DFT results

- Ga₂HfTi (P4/mmm): HISS calculated band gap 0.0 eV
- Zn2Sb (P63/mmc), on the lattice of Au2Sb: GGA-PBEsol calculated band gap 0.0 eV
- SSnY₂ (R3̄m): HSE calculated band gap 0.0 eV
- baddeleyite-type titanium dioxide, -1.5% biaxial strain in the (001) plane: B3PW91 calculated band gap 4.0 eV; vs experiment: unstrained TiO2 (anatase, I41/amd): band gap 3.2 eV (bulk value)